{"compound": "freestanding anatase-phase (I41/amd) TiO2 nanosheet with (001) faces and 6 cation layers", "system": "adsorbate-free", "method": "one-shot HSE06 on r²SCAN+rVV10 orbitals and geometries", "remark": "this method missed its lab check; the k-mesh can miss a band edge", "ionisation energy (from the bulk band edge, mean of both faces) [eV]": 7.92}
{"compound": "unsupported 6-cation-layer (001) slab cleaved from ferroelectric o-Hf0.5Zr0.5O2 (Pca21)", "system": "[001] polar axis, layer-by-layer Hf/Zr ordering, NH3 adsorption on both faces (1 per face per 26 Å²), faces assigned by as-cut polarity", "method": "r²SCAN+rVV10", "remark": "not checked against measurements; the film left that phase as it relaxed, and what it became depends on the search; sensitive to the arrangement of H; the k-mesh can miss a band edge", "ionisation energy (polarization's positive face) [eV]": 5.42, "ionisation energy (polarization's negative face) [eV]": 5.40, "electron affinity (polarization's positive face) [eV]": 1.52, "electron affinity (polarization's negative face) [eV]": 1.50, "calculated band gap (counting any surface states) [eV]": 3.91}
{"compound": "unsupported 4-cation-layer (101) slab cleaved from ferroelectric o-ZrO2 (Pca21)", "system": "polar axis [001], adsorbed species: OH⁻ (positive face) and H⁺ (negative face), 1 each per 37 Å²", "method": "HSE06 on r²SCAN+rVV10 geometries", "remark": "this method missed its lab check; sensitive to the arrangement of H; the k-mesh can miss a band edge", "ionisation energy (from the bulk band edge, polarization's positive face) [eV]": 7.06, "ionisation energy (from the bulk band edge, polarization's negative face) [eV]": 7.24}
{"compound": "3-cation-layer rutile (P42/mnm) SnO2(110) slab in vacuum", "system": "adsorbate-free", "method": "r²SCAN+rVV10", "remark": "the same calculation in HSE06 missed its lab check; the k-mesh can miss a band edge", "ionisation energy (from the bulk band edge, mean of both faces) [eV]": 8.19}
{"compound": "freestanding (111)-oriented nonpolar Pbcn HfO2 thin film with a thickness of 5 cation layers", "system": "indexed with a = 4.9 Å, b = 5.7 Å, c = 5.2 Å, coverage of 2 H2O per 48 Å² on each surface", "method": "r²SCAN+rVV10", "remark": "not checked against measurements; sensitive to the arrangement of H; the k-mesh can miss a band edge", "ionisation energy (mean of both faces) [eV]": 7.57, "electron affinity (mean of both faces) [eV]": 2.35, "calculated band gap (counting any surface states) [eV]": 5.22}
{"compound": "free-standing wurtzite (P6_3mc) GaN(10-10) slab with 6 cation layers", "system": "2×1 slab model with a 33 Å² cross section, 3 H2O added to each of its two faces", "method": "r²SCAN+rVV10", "remark": "the same calculation in HSE06 missed its lab check; some molecules are loosely bound and turn easily; sensitive to the arrangement of H; the k-mesh can miss a band edge", "ionisation energy (from the bulk band edge, mean of both faces) [eV]": 6.33}
{"compound": "unsupported 6-cation-layer (001) slab cleaved from ferroelectric o-HfO2 (Pca21)", "system": "polar c axis, 1×2 cell, 2 OH⁻ on the P+ face and 2 H⁺ on the P− face, 1 Mg_Hf + 1 V_O per 52 Å² cell, Mg in the outermost cation layer of the P− face", "method": "one-shot HSE06 on r²SCAN+rVV10 orbitals and geometries", "remark": "not checked against measurements; sensitive to the arrangement of H; the k-mesh can miss a band edge", "ionisation energy (polarization's positive face) [eV]": 7.45, "ionisation energy (polarization's negative face) [eV]": 6.48, "electron affinity (polarization's positive face) [eV]": 2.21, "electron affinity (polarization's negative face) [eV]": 1.24, "calculated band gap (counting any surface states) [eV]": 5.24}
{"compound": "a free-standing (0001) film of 5 cation layers cut from α (corundum, R-3c) Al2O3", "system": "indexed on a 4.8 × 4.8 × 13.0 Å cell, bare", "method": "r²SCAN+rVV10", "remark": "not checked against measurements; the k-mesh can miss a band edge", "ionisation energy (mean of both faces) [eV]": 6.62, "electron affinity (mean of both faces) [eV]": 1.29, "calculated band gap (counting any surface states) [eV]": 5.33}
{"compound": "a free-standing (101) film of 2 cation layers cut from rutile (P42/mnm) GeO2", "system": "bare", "method": "r²SCAN+rVV10", "remark": "not checked against measurements; the film left that phase as it relaxed, and what it became depends on the search; the k-mesh can miss a band edge", "ionisation energy (mean of both faces) [eV]": 8.56, "electron affinity (mean of both faces) [eV]": 4.54, "calculated band gap (counting any surface states) [eV]": 4.02}